First-principles data

PBEsol gives chromium gallium carbide MAX phase a PBEsol orientation-averaged coefficient of linear thermal expansion α at 300 K in the full quasiharmonic approximation of 9.6 10⁻⁶/K and a fraction of the positive expansion contribution compensated by NTE modes (mode Grüneisen parameter γ_i < 0) at 300 K, calculated with PBEsol of 0.00 %.

PBEsol gives Sc7Ge2Te2 [Imm2, No. 44] a PBEsol orientation-averaged coefficient of linear thermal expansion α at 300 K in the full quasiharmonic approximation of 13.3 10⁻⁶/K and a fraction of the positive expansion contribution compensated by NTE modes (mode Grüneisen parameter γ_i < 0) at 300 K, calculated with PBEsol of 0.00 %.

PBEsol predicts that Fe7Co [Im-3m] has a PBEsol orientation-averaged coefficient of linear thermal expansion α at 300 K in the full quasiharmonic approximation of 8.4 10⁻⁶/K and a fraction of the positive expansion contribution compensated by NTE modes (mode Grüneisen parameter γ_i < 0) at 300 K, calculated with PBEsol of 0.00 %.

PBEsol predicts that zincblende magnesium telluride has a PBEsol orientation-averaged coefficient of linear thermal expansion α at 300 K in the full quasiharmonic approximation of 4.6 10⁻⁶/K and a fraction of the positive expansion contribution compensated by NTE modes (mode Grüneisen parameter γ_i < 0) at 300 K, calculated with PBEsol of 56 %.